Computed values

formula  space group  system  method  remark  work function Φ [eV]
(110) GaCu2Y2 surface  Cmmm  3.9 Å thick film  GGA-PBEsol  -  3.09
(0001) Al2Ag4Mg surface  R-3m  20.8 Å thick film  v2-sregTM  -  3.95
CaLa4Au5  P4/mmm  (101) surface, 10.8 Å film  DFT-LDA  -  3.54
MgRhSb  F-43m  (110) surface, 8.7 Å film  r²SCAN+SOC  -  4.15
Au3In5Sb  Imm2  (010) surface, 13.9 Å film  r²SCAN  -  4.26
Zr2O  P-3m1  (11-20) surface, 6.5 Å film  HSE12  -  2.74
VHfS2Se2  -  neutral Vac_Hf defect in a sheet, supercell of 36 atoms  DFT-LDA  doubtful  5.83
BaCuCrTe3  P21/m  (010) surface, 6.3 Å film  optB88-vdW  -  3.68
(10-10) CoIr2Sc3 surface  P-3m1  11.6 Å thick film  GGA-PBEsol  -  3.38
InNi2Lu2  -  (100) film, with a thickness of about 7 Å  HSE  -  3.25
(110) GaZnIr2 surface  P4/mmm  8.5 Å thick film  vdW-DF-C09  -  5.04
(100) Ag3Hf surface  P4/nmm  8.0 Å thick film  SG4  -  3.66
(101) AlIn4Ti5 surface  P4/mmm  8.7 Å thick film  HSEsol  -  3.65
(110) CuNiHfMg surface  F-43m  4.4 Å thick film  r²SCAN  -  3.83
(110) V3SiC surface  Cmcm  8.6 Å thick film  GGA-PBEsol  -  3.75
(001) Ga4Ca3Si2 surface  C2/m  16.5 Å thick film  HISS  -  3.83
AgAl3  P4/nmm  (110) surface, 4.1 Å film  optB86b-vdW  -  4.58
NbFeSe2  P21/c  sheet, 2 layers  GAM  -  4.38
ScB4  P4/mbm  (100) surface, 13.8 Å film  r²SCAN  -  4.24
(001) IrSrO4 surface  C2/c  5.1 Å thick film  GGA-PBEsol  -  4.88
(100) AlGa3Ca surface  I4mm  13.0 Å thick film  r²SCAN  -  3.95
(11-20) Zr4CN3 surface  P-3m1  8.0 Å thick film  DFT-LDA  -  3.74
La2AgCu  Pmn21  (100) surface, 9.4 Å film  BLYP  -  2.17
(11-20) Au2ScYGe2 surface  P3m1  4.4 Å thick film  rMS-RPBEl  -  4.01
(110) AlOsMoLi surface  F-43m  6.4 Å thick film  vdW-DF-cx  -  3.76
Co3Si  Cmcm  (001) surface, 10.9 Å film  BLYP  -  4.34
(010) CuV9 surface  Cmmm  7.9 Å thick film  r²SCAN  -  4.59
(100) Ga2ZnPt2 surface  P4/mbm  10.4 Å thick film  HSE  -  4.84
(10-10) Al3RhSc3Si2 surface  P-62m  22.8 Å thick film  vdW-DF-cx  -  3.11
(10-10) Co4WTa surface  P-3m1  4.0 Å thick film  EV93  doubtful  3.67
PtSn2Hf2Se10  -  As_Se defect (site 3 of 10) in a sheet, with 10% arsenic  r²SCAN+D3(BJ)  -  5.78
Al2Ru3W  -  (110) film, film thickness ~8 Å, {110}-oriented with respect to the parent cubic axes, Ga in place of the outermost Al  DFT-LDA  -  5.08